| compound | symmetry | functional | density [g/cm³] | energy above competing phases [meV/atom] | cohesive energy [eV/atom] | states at Fermi level [per eV per atom] |
|---|---|---|---|---|---|---|
| La<sub>5</sub>Tl<sub>2</sub> | C2/c | r2SCAN | 7.77 | 36 | 3.73 | 1.07 |